Computed values

compound & space group & case & method & remark & result \\
\hline
NbIr3 & Pm-3m & - & PBEsol & - & electronic DOS in a window of about ±0.2 eV centered on the Fermi energy 0.394 states/eV per atom; average vF 6.090 10⁵ m/s; G_VRH 221.8 GPa; polycrystalline Young's modulus (Hill) 549.2 GPa; C11 569.5 GPa; C12 238.7 GPa \\
La4NiPdN4 & Cmmm, no. 65 & +1.2% biaxial strain in the (001) plane & r2SCAN & doubtful: the average over energy may be far from the value at the Fermi level itself, and can even change the other way & electronic DOS in a window of about ±0.2 eV centered on the Fermi energy 0.146 states/eV per atom \\
Ce2Se2BrCl & P-4m2, no. 115 & +2% uniaxial strain along [001], other dimensions held & PBEsol & doubtful: the average over energy may be far from the value at the Fermi level itself, and can even change the other way & electronic DOS in a window of about ±0.2 eV centered on the Fermi energy 2.836 states/eV per atom \\
In2AlAs3 & I4/mmm, no. 139 & - & r2SCAN+rVV10 & - & electronic DOS in a window of about ±0.2 eV centered on the Fermi energy 0.460 states/eV per atom \\